DFT results

| formula | space group | system | method | remark | electron effective mass [m_0] | observed |
|---|---|---|---|---|---|---|
| CsPbBr2Cl | P4/mmm | +1.6% equibiaxial strain in (100) | WC | - | 0.21 | - |
| BaSrZr2O6 | Amm2 | uniaxial strain ∥ [010]: +1.5% | PBEsol | doubtful: differences from other cells or methods may come from unequal k-meshes, smearings or other settings | 0.53 | - |
| PbSiC2 | P3m1 | on the lattice of SnSiC2 | PBEsol | - | 0.43 | - |
| Be3ZnSe4 | P-43m | - | PBE | - | 0.44 | - |
| Mg6ZnO7 | R-3m | - | PBE | - | 0.42 | - |
| Ga2AlP3 | P63mc | - | optB88-vdW | - | 0.32 | - |
| MgLa2O4 | I4/mmm | +0.8% equibiaxial strain in (001) | LDA (VWN) | - | 0.57 | - |
| SrGa2HfO6 | Imm2 | - | r2SCAN | - | 0.50 | - |
| Ga3P2As | Imm2 | - | r2SCAN+D3(BJ) | doubtful | 0.31 | - |
| In3ScO6 | R-3 | R-3 ordered phase, 50% dissimilar pairs | LDA | - | 0.24 | - |
| B2NP | Amm2 | under 1 GPa | GFN1-xTB (tight binding) | - | 0.57 | - |
| InAl2GaPAs3 | Pm | biaxially strained by +1.5% in the (001) plane, cell otherwise fixed | PBEsol | - | 0.07 | - |
| Mo2SSe3 | P-6m2 | - | MS2 | - | 0.67 | - |
| ZnS | P3m1 | +2.4% biaxial strain in the (0001) plane | PBE | - | 0.16 | unstrained ZnS (phase not stated): electron mass = 0.28 m_e (300 K) |
| InGaAl5As7 | Cm | uniaxial strain ∥ [010]: -2% | vdW-DF-C09 | - | 0.08 | - |
| CdSbSe3 | C2/m | - | revPBE+D3(BJ) | - | 0.12 | - |
| LaCuSTe | P21/c | biaxially strained by +1.5% in the (010) plane, cell otherwise fixed | PBE+D3 | - | 0.28 | - |
| In3GaSe2S2 | P3m1 | -2.4% equibiaxial strain in (0001) | PBE+D3(BJ) | - | 0.14 | - |
| 2H-CuScO2 | P63/mmc | - | PBEsol | - | 0.99 | - |
| Ge3Si2 | R-3m | - | PBEsol | doubtful: the gap is so narrow that the bands may be inverted | 0.26 | - |
| Ag2PbGeTe4 | Ama2 | -0.8% equibiaxial strain in (001) | PBEsol | doubtful: the gap is so narrow that the bands may be inverted | 0.29 | - |
| ZrBr4 | P2/c | +3% biaxial strain in the (001) plane, other dimensions held | optB86b-vdW | doubtful | 2.90 | - |
| TaNb2VO10 | P-4 | - | PBEsol | doubtful | 1.05 | - |
| Ca2BiTaO6 | Pmm2 | - | PBEsol | - | 1.95 | - |